Fm-3m Pt(110) on R3m CsGeI3(11-20)
functional: r2SCAN+rVV10
remark: this method failed a lab check: work of separation
work of separation: 1.33 J/m²

hexagonal NbN(10-10)/KTaO3(100)
functional: r2SCAN+rVV10
shortest distance across: 1.89 Å
interface dipole: 3.54 eV

BaSi/Si(111) contact
functional: r2SCAN
interface energy: 0.516 J/m²

indium gallium zirconium telluride InGaZr2Te2 [P-4m2]
functional: r2SCAN
bulk modulus: 88 GPa

Li3Sb(110) grown on Ca3PN(110)
functional: r2SCAN+rVV10 with HSE06 band edges
valence offset (film less substrate): 0.0320 eV
conduction offset (film less substrate): -0.558 eV

Ti2GaC(0001)/AlGaN2(010) [wurtzite (10-10)]
functional: r2SCAN+rVV10
shortest distance across: 2.02 Å
interface dipole: 0.765 eV

HgxZn1−xTe (x = 0.6875)/Hg0.375Cd0.625Se0.625Te0.375 heterostructure on CdTe(001)
functional: HSE06 + SOC
electron barrier from the first layer into the second: -0.130 eV
hole barrier from the first layer into the second: 0.346 eV
computed first layer's gap: 0.176 eV
computed second layer's gap: 0.393 eV

cubic ZnS(110)/CaPtO3(110)
functional: r2SCAN+rVV10
work of separation: 1.62 J/m²
shortest distance across: 1.97 Å
interface dipole: -0.287 eV

Al5C3N(0001) grown on AlInP2(112) [zincblende (110)]
functional: r2SCAN+rVV10 with HSE06 band edges
valence offset (film less substrate): 0.306 eV
conduction offset (film less substrate): 0.420 eV

Mg2SiO4(101)/AlInN2(100) [wurtzite (11-20)]
functional: r2SCAN+rVV10
work of separation: 1.84 J/m²
shortest distance across: 1.82 Å
interface dipole: -2.16 eV

hafnium tantalum carbide Hf2Ta2C3 [R-3m]
functional: r2SCAN
volume: 13.1 Å³/atom

SnSe2(0001)/MgTe(10-10)
functional: r2SCAN+rVV10
work of separation: 0.213 J/m²
shortest distance across: 2.80 Å
interface dipole: -0.312 eV

F-43m GaAs(110) on R3m BaTiO3(11-20), fit 2
functional: r2SCAN+rVV10
work of separation: 0.612 J/m²
shortest distance across: 1.80 Å
interface dipole: 0.488 eV

Yb on Ge(001)
functional: r2SCAN with HSE06 band edges
electron barrier: 0.261 eV
hole barrier: 0.392 eV

Mo(110)/HfSiO4(110)
functional: r2SCAN+rVV10
remark: this method failed a lab check: work of separation
work of separation: 1.68 J/m²

WN(10-10)/tetragonal ZrO2(001), lattice match 2
functional: r2SCAN+rVV10
remark: this method failed a lab check: work of separation
work of separation: 0.390 J/m²

Mo0.75W0.25Se2 on MoSSe
functional: r2SCAN+rVV10
binding energy: 17.5 meV/Å²
spacing: 3.54 Å
interface dipole: 0.0222 eV

Al2BCuS7Si [P3_1]
functional: r2SCAN
shear modulus: 28 GPa
Young's modulus: 70 GPa

PbGe15O32 [Cmmm]
functional: r2SCAN
volume: 9.6 Å³/atom

GaAs0.8125Sb0.1875/MgS on GaAs(110)
functional: HSE06 + SOC
remark: this method failed a lab check: barrier for electrons
electron barrier from the first layer into the second: 0.492 eV

AgBr(111)/La2O2S(0001)
functional: r2SCAN+rVV10
work of separation: 0.712 J/m²
shortest distance across: 2.24 Å
interface dipole: 1.24 eV

MgSb2O6(001) contacted by Ta3Al2C(100)
functional: r2SCAN+rVV10 with HSE06 band edges
remark: this method failed a lab check: a barrier's change between two metals on one substrate
electron barrier: 0.225 eV
hole barrier: 3.05 eV

cobalt rhodium beryllium silicide Co2Rh2Be3Si [P-4m2], (112)-oriented surface, non-spin-polarized
functional: r2SCAN
surface energy: 2.62 J/m2

InSe(0001) [P6_3/mmc] grown on Bi2Se3(0001)
functional: r2SCAN+rVV10 with HSE06 band edges
valence offset (film less substrate): 0.112 eV
conduction offset (film less substrate): 1.01 eV